formula; symmetry; case; functional; result
Ru2Ir3Zn; P4/mmm; Mn substituting for Ru, 12.5% Mn; DFT (r2SCAN); "DOS within ~0.4 eV of E_F 0.786 states/eV per atom; DOS spin polarization near E_F 7.72 %; total magnetization of the cell 2.133 μB; maximum atom-resolved spin moment 3.366 μB"
ordered Ga0.5Al0.5N(010); Cm, no. 8; 4.7-Å-thick slab; HSE06@PBE; ionisation energy 6.29 eV